Calculated properties

Task: estimate the DFT-PBEsol result for WNi (P4/mmm).
Answer: DOS within ~0.2 eV of EF 0.906 states/eV per atom, average electron speed at the Fermi level 3.986 10⁵ m/s, isotropic shear modulus μ (Hill approximation) 116.0 GPa, VRH Young's modulus 306.4 GPa, single-crystal elastic constant C11 524.6 GPa and single-crystal elastic constant C12 139.4 GPa

Q: What does DFT-PBEsol give for tetragonal TiAlN2 (P4/mmm)?
A: The DOS within ~0.2 eV of EF is 0.246 states/eV per atom, the average electron speed at the Fermi level is 6.756 10⁵ m/s, the isotropic shear modulus μ (Hill approximation) is 197.1 GPa, the VRH Young's modulus is 477.0 GPa, the single-crystal elastic constant C11 is 579.2 GPa and the single-crystal elastic constant C12 is 113.2 GPa.
As measured, Ti0.5Al0.5N (alloy) has a Young's modulus of 450 GPa (film, approximate, sputtered coating, residual stress -1.5 GPa).

Task: estimate the DFT-PBEsol result for monoclinic LiCo2GaO4 (C2/m) (+2% biaxial strain in the (001) plane) (remark: doubtful).
Answer: DOS within ~0.2 eV of EF 0.077 states/eV per atom

Q: What does LDA+SOC give for NaCl-type ScP?
A: The DOS within ~0.2 eV of EF is 0.131 states/eV per atom.

Q: What does DFT-r2SCAN give for 1T-PtSe2 (-3% biaxial strain in the (0001) plane)?
A: The DOS within ~0.2 eV of EF is 0.178 states/eV per atom and the average electron speed at the Fermi level is 4.186 10⁵ m/s.

Q: What does LAK give for tetragonal Sr2TiNbO6 (P4/mmm)?
A: The DOS within ~0.2 eV of EF is 0.214 states/eV per atom.

Q: What does r²SCAN+D3(BJ) give for tetragonal Ag3Al5 (P4/mmm)?
A: The DOS within ~0.2 eV of EF is 0.326 states/eV per atom.

Task: estimate the DFT-PBEsol result for NbTa2CN2 (P-6m2).
Answer: DOS within ~0.2 eV of EF 0.398 states/eV per atom, intraband plasma frequency ωp (isotropic average) 3.970 eV, free-carrier plasma energy in the ab plane 4.617 eV, Drude plasma energy ħω_p along the c axis 2.159 eV, ρ0λ averaged over transport directions 13.70 10⁻¹⁶ Ω m² and resistivity–mean free path product in the basal plane 10.48 10⁻¹⁶ Ω m²

Task: estimate the DFT-PBE result for rhombohedral Ti2SiN (R-3m) (+0.75% biaxial strain in the (11-20) plane).
Answer: DOS within ~0.2 eV of EF 0.668 states/eV per atom, average electron speed at the Fermi level 3.973 10⁵ m/s, energy difference ΔE with respect to the unstrained lattice 1.245 meV per atom and average in-plane stress (tensile positive) 2.120 GPa

Task: estimate the DFT (LDA) result for monoclinic Ti5CN4 (C2/m) (-2% biaxial strain in the (001) plane).
Answer: DOS within ~0.2 eV of EF 0.341 states/eV per atom

Q: What does vdW-DF-cx give for tetragonal SbTe4 (P4/mcc) (on the lattice of NbTe4) (remark: doubtful)?
A: The DOS within ~0.2 eV of EF is 0.765 states/eV per atom.

Q: What does PW91 give for cubic NiFe (Pm-3m) (on the lattice of NiZn)?
A: The DOS within ~0.2 eV of EF is 1.563 states/eV per atom, the average electron speed at the Fermi level is 2.727 10⁵ m/s, the near-EF spin polarization is -77.99 % and the maximum site-projected spin moment is 2.801 Bohr magnetons.
As measured, unstrained Fe0.5Ni0.5 (alloy, Fm-3m) has an ordered moment of 2.54 μB (single crystal, for Fe, 300 K, disordered, neutron scattering).

Q: What does DFT (LDA) give for bcc Pb?
A: The DOS within ~0.2 eV of EF is 0.577 states/eV per atom and the average electron speed at the Fermi level is 13.37 10⁵ m/s.

Q: What does DFT-PBE give for hcp Ti (+1.5% uniaxial strain along [11-20])?
A: The DOS within ~0.2 eV of EF is 1.059 states/eV per atom and the average electron speed at the Fermi level is 2.777 10⁵ m/s.

Task: estimate the DFT-PBE result for hexagonal HfSSe (P-6m2) (remark: doubtful).
Answer: DOS within ~0.2 eV of EF 0.141 states/eV per atom

Q: What does r²SCAN+rVV10 give for Al2Cu (P4/mmm)?
A: The DOS within ~0.2 eV of EF is 0.262 states/eV per atom.